Simulation summary

formula; space group; case; method; remark; result
dhcp Al (0001); -; 11.6 Å film; DFT-r2SCAN; -; "average nearest-neighbor distance 2.822 Å; slab thickness d between the centres of the outermost atoms 9.409 Å; shortest nearest-neighbor distance 2.822 Å"
strontianite (SrCO3); Pnma, no. 62; (001) slab, 12.8 Å film; DFT-PBE; -; "average nearest-neighbor distance 1.547 Å; slab thickness d between the centres of the outermost atoms 11.29 Å; shortest nearest-neighbor distance 1.283 Å"
B11 CuTi (001); -; 5.8 Å film; DFT-PBEsol; -; "average nearest-neighbor distance 2.551 Å; slab thickness d between the centres of the outermost atoms 4.074 Å; shortest nearest-neighbor distance 2.509 Å"
WMo; Cmmm; (010) surface, 8.9 Å film; DFT-PBEsol; -; "average nearest-neighbor distance 2.655 Å; slab thickness d between the centres of the outermost atoms 6.522 Å; shortest nearest-neighbor distance 2.650 Å"
Hf3SSe3Te2; Cm, no. 8; isolated sheet, 1 layer; r²SCAN+D3(BJ); -; "average nearest-neighbor distance 2.665 Å; vertical distance between the top and bottom atoms 3.362 Å; unit cell dimension a 3.808 Å; lattice parameter b 19.76 Å"
ordered HgS0.5Te0.5 (11-20); R3m, no. 160; 8.8 Å film; DFT-r2SCAN; -; "average nearest-neighbor distance 2.573 Å; slab thickness d between the centres of the outermost atoms 7.619 Å; shortest nearest-neighbor distance 2.484 Å"
TiSi; -; (001)-oriented film, about 10 Å thick, with C for the outermost Si; DFT (LDA); -; "average nearest-neighbor distance 2.291 Å; vertical distance between the top and bottom atoms 8.344 Å; shortest interatomic distance between a substituted site and the remainder of the film 2.089 Å"
Al3Ba3SiGe2 (10-10); R32, no. 155; 6.6 Å film; DFT-PBE; -; "average nearest-neighbor distance 2.798 Å; slab thickness d between the centres of the outermost atoms 4.830 Å; shortest nearest-neighbor distance 2.436 Å"
ordered GaP0.5As0.5 (11-20); P3m1, no. 156; 3.9 Å film; DFT-PBEsol; -; "average nearest-neighbor distance 2.315 Å; slab thickness d between the centres of the outermost atoms 2.550 Å; shortest nearest-neighbor distance 2.284 Å"
Co; Fm-3m; (111) surface, 8.1 Å film; DFT-PBE; -; "average nearest-neighbor distance 2.435 Å; slab thickness d between the centres of the outermost atoms 6.018 Å; shortest nearest-neighbor distance 2.435 Å"
ordered Sc0.5In0.5N (010); Pmmn, no. 59; 6.9 Å film; DFT-r2SCAN; -; "average nearest-neighbor distance 2.252 Å; slab thickness d between the centres of the outermost atoms 4.623 Å; shortest nearest-neighbor distance 2.205 Å"
polar orthorhombic HfO2 (100); Pca2_1, no. 29; 5.2 Å film; DFT-PBEsol; -; "average nearest-neighbor distance 1.993 Å; slab thickness d between the centres of the outermost atoms 4.489 Å; shortest nearest-neighbor distance 1.988 Å"
PdPtSi2 (100); Pmn2_1, no. 31; 3.6 Å film; DFT-PBE; -; "average nearest-neighbor distance 2.433 Å; slab thickness d between the centres of the outermost atoms 2.578 Å; shortest nearest-neighbor distance 2.433 Å"
zinc-blende BP (110); F-43m, no. 216; 20.9 Å film; DFT-PBE; -; "average nearest-neighbor distance 1.953 Å; slab thickness d between the centres of the outermost atoms 19.56 Å; shortest nearest-neighbor distance 1.895 Å"
AuPt (110); P4/mmm, no. 123; 10.1 Å film; DFT-PBE; -; "average nearest-neighbor distance 2.822 Å; slab thickness d between the centres of the outermost atoms 8.218 Å; shortest nearest-neighbor distance 2.781 Å"
Bi3SbSeTe5 (010); Cm, no. 8; 8.6 Å film; DFT-PBE; -; "average nearest-neighbor distance 2.834 Å; slab thickness d between the centres of the outermost atoms 9.194 Å; shortest nearest-neighbor distance 2.573 Å"
YCrO3; Pnma; (100) surface, 8.4 Å film; DFT-PBE; not the ground state; "average nearest-neighbor distance 1.998 Å; slab thickness d between the centres of the outermost atoms 7.369 Å; shortest nearest-neighbor distance 1.882 Å"
marcasite FeTe2 (010); Pnnm, no. 58; 6.2 Å film; DFT-PBEsol; doubtful; "average nearest-neighbor distance 2.461 Å; slab thickness d between the centres of the outermost atoms 4.992 Å; shortest nearest-neighbor distance 2.428 Å"
rutile TiO2 (100); -; 6.9 Å film; DFT-PBEsol; -; "average nearest-neighbor distance 1.864 Å; slab thickness d between the centres of the outermost atoms 6.445 Å; shortest nearest-neighbor distance 1.837 Å"
TiBi2MgO6 (11-20); R-3, no. 148; 11.3 Å film; DFT-PBEsol; -; "average nearest-neighbor distance 2.012 Å; slab thickness d between the centres of the outermost atoms 10.44 Å; shortest nearest-neighbor distance 1.778 Å"
Mg2CaSb2 (10-11); P-3m1, no. 164; 17.7 Å film; DFT-r2SCAN; -; "average nearest-neighbor distance 2.885 Å; slab thickness d between the centres of the outermost atoms 17.49 Å; shortest nearest-neighbor distance 2.740 Å"
WC-type NbN (11-20); P-6m2, no. 187; 4.4 Å film; DFT-PBEsol; -; "average nearest-neighbor distance 2.101 Å; slab thickness d between the centres of the outermost atoms 2.757 Å; shortest nearest-neighbor distance 2.056 Å"
FeAsS; P21/c; (100) surface, 15.6 Å film; DFT (LDA); doubtful; "average nearest-neighbor distance 2.191 Å; slab thickness d between the centres of the outermost atoms 13.87 Å; shortest nearest-neighbor distance 2.089 Å"
MgZn4S5; R3m; (11-20) surface, 5.8 Å film; DFT-r2SCAN; -; "average nearest-neighbor distance 2.285 Å; slab thickness d between the centres of the outermost atoms 4.213 Å; shortest nearest-neighbor distance 2.240 Å"
chalcopyrite InCuSe2 (110); -; 8.3 Å film; DFT-PBE; -; "average nearest-neighbor distance 2.442 Å; slab thickness d between the centres of the outermost atoms 6.712 Å; shortest nearest-neighbor distance 2.341 Å"
Y2Sc2InN5; C2/m; (100) surface, 4.8 Å film; DFT-PBEsol; -; "average nearest-neighbor distance 2.047 Å; slab thickness d between the centres of the outermost atoms 3.307 Å; shortest nearest-neighbor distance 1.981 Å"
Re3N (11-20); P-6m2, no. 187; 5.6 Å film; DFT-PBEsol; -; "average nearest-neighbor distance 2.142 Å; slab thickness d between the centres of the outermost atoms 4.234 Å; shortest nearest-neighbor distance 1.973 Å"
BiSbSTe2; R3m; sheet, 1 layer; PBE+D3(BJ); -; "average nearest-neighbor distance 2.925 Å; vertical distance between the top and bottom atoms 7.234 Å; unit cell dimension a 4.184 Å"
WHfO4; -; (010)-oriented film, about 10 Å thick ({110} on the underlying tetragonal axes), with S for the outermost O; DFT-PBEsol; -; "average nearest-neighbor distance 2.044 Å; vertical distance between the top and bottom atoms 10.73 Å; shortest interatomic distance between a substituted site and the remainder of the film 2.296 Å"
MnP-type NiSi (001); -; 8.3 Å film; DFT-PBEsol; -; "average nearest-neighbor distance 2.254 Å; slab thickness d between the centres of the outermost atoms 6.767 Å; shortest nearest-neighbor distance 2.214 Å"
ordered Cd0.5Zn0.5O (11-20); R3m, no. 160; 5.1 Å film; DFT-r2SCAN; -; "average nearest-neighbor distance 1.951 Å; slab thickness d between the centres of the outermost atoms 3.602 Å; shortest nearest-neighbor distance 1.853 Å"
GeSi3H; -; isolated sheet, with Br for the outermost H; DFT-PBEsol; -; "average nearest-neighbor distance 2.322 Å; vertical distance between the top and bottom atoms 14.99 Å; shortest interatomic distance between a substituted site and the remainder of the film 2.224 Å"